First-principles data

TASK gives Cd2STe (space group R-3m) (at 2 GPa) a calculated Eg of 0.0 eV.

r²SCAN0 predicts that tetragonal SrFI (space group P4/nmm) (cell parameters taken from BaFI) has a calculated Eg of 6.2 eV.

HSE06 predicts that orthorhombic Cs2AgAuTiS4 (space group C222) has a calculated Eg of 2.2 eV.

HSE06 gives tetragonal NbSbP2O10 (space group P4mm) (+1.6% biaxial strain parallel to (001), zero out-of-plane strain) a calculated Eg of 2.9 eV.

HSE06 predicts that TiAl3-type NbGa3 (uniaxial strain ∥ [001]: -0.8%) has a calculated Eg of 0.0 eV.

GW (G₀W₀@r²SCAN) predicts that zinc-blende MgTe has a calculated Eg of 4.0 eV. As measured, it has a band gap of 3.4 eV (zincblende, direct, low temperature).

mBEEF gives tetragonal Rb3CdH5 (space group I4/mcm) a calculated Eg of 3.9 eV.

M06 gives orthorhombic Ga3AlAs2P2 (space group Pmm2) a calculated Eg of 2.6 eV.

r2SCAN gives cubic InGa2 (space group Fd-3m) (cell parameters taken from MgGa2) a calculated Eg of 0.0 eV.

M06 gives tetragonal SiS2 (space group I-42d) a calculated Eg of 5.0 eV.

PBEsol predicts that tetragonal HfNi2Si2 (space group I4/mmm) (cell parameters taken from TiNi2Si2) has a calculated Eg of 0.0 eV.

r²SCAN+rVV10 gives rhombohedral Ta2Ti3Ir (space group R-3m) a calculated Eg of 0.0 eV.